{"compound": "CsSrI3", "space_group": "R-3", "method": "HSE06", "theoretical smallest direct gap [eV]": 5.09, "theoretical density [g/cm3]": 3.56, "experiment": "CsSrI3 (Cmcm): density = 4.25 g/cm³ (single crystal, Eu-doped)"}
{"compound": "TaSBr", "space_group": "R3m", "method": "optB86b-vdW", "E_form [eV atom⁻¹]": -1.0}
{"compound": "LiFeP3O9", "space_group": "P1, no. 1", "method": "r2SCAN+U", "theoretical density [g/cm3]": 2.37}
{"compound": "Rb2CeBr5", "space_group": "Pnma, no. 62", "method": "r2SCAN+U", "remark": "the magnetic order is undecided", "magnetic moment [μ_B/atom]": 0.1}